Simulation summary

TASK on r2SCAN+rVV10 geometries run on 2H-MoS2 (P63/mmc) with a substitutional Nb_Mo density of 5.8×10²⁰ cm⁻³ (3.12% of the Mo sublattice), bulk layered crystal, periodic array of neutral dopants, at the undoped r2SCAN+rVV10 lattice, no spin-orbit coupling (remark: not checked against measurements) finished: rms hole–defect scattering matrix element of the dopant multiplied by supercell volume Ω, for q = 0.57 Å⁻¹ at 0.48 eV from the valence band maximum = 92 eV Å³
TASK on r2SCAN geometries run on Mg-substituted SiGe (F-43m, Si-site dopant fraction 6.25%, dopant concentration 1.5×10²¹ cm⁻³), ordered alloy, periodic array of neutral dopants, at the undoped r2SCAN lattice, no spin-orbit coupling (remark: not checked against measurements) finished: rms hole–defect scattering matrix element of the dopant multiplied by supercell volume Ω, for q = 0.80 Å⁻¹ at 0.36 eV from the valence band maximum = 210 eV Å³
TASK on r2SCAN geometries run on SiGe (F-43m) with Zn on 3.12% of the Si sites (7.3×10²⁰ cm⁻³), ordered alloy, periodic array of neutral dopants, at the undoped r2SCAN lattice, no spin-orbit coupling (remark: not checked against measurements) finished: rms hole–defect scattering matrix element of the dopant multiplied by supercell volume Ω, for q = 0.57 Å⁻¹ at 0.34 eV from the valence band maximum = 170 eV Å³
TASK on r2SCAN geometries run on CdTe (F-43m) with Li replacing 1.56% of the Cd atoms (2.3×10²⁰ cm⁻³), periodic array of neutral dopants, at the undoped r2SCAN+rVV10 lattice, no spin-orbit coupling (remark: not checked against measurements) finished: rms hole–defect scattering matrix element of the dopant multiplied by supercell volume Ω, for q = 0.42 Å⁻¹ at 0.12 eV from the valence band maximum = 27 eV Å³
DFT (r2SCAN) run on Si-substituted GaP (F-43m, P-site dopant fraction 6.25%, dopant concentration 1.5×10²¹ cm⁻³), periodic array of neutral dopants, at the undoped r2SCAN lattice, no spin-orbit coupling (remark: not checked against measurements) finished: rms hole–defect scattering matrix element of the dopant multiplied by supercell volume Ω, for q = 0.81 Å⁻¹ at 0.29 eV from the valence band maximum = 120 eV Å³
DFT (r2SCAN) run on GaAlAs2 (P-4m2) with Be on 6.25% of the Al sites (6.8×10²⁰ cm⁻³), ordered alloy, periodic array of neutral dopants, at the undoped r2SCAN lattice, no spin-orbit coupling (remark: not checked against measurements) finished: rms hole–defect scattering matrix element of the dopant multiplied by supercell volume Ω, for q = 0.55 Å⁻¹ at 0.21 eV from the valence band maximum = 9 eV Å³
DFT (r2SCAN) run on GaAs (F-43m) with Sn replacing 3.12% of the As atoms (6.9×10²⁰ cm⁻³), periodic array of neutral dopants, at the undoped r2SCAN lattice, no spin-orbit coupling (remark: not checked against measurements) finished: rms hole–defect scattering matrix element of the dopant multiplied by supercell volume Ω, for q = 0.55 Å⁻¹ at 0.27 eV from the valence band maximum = 150 eV Å³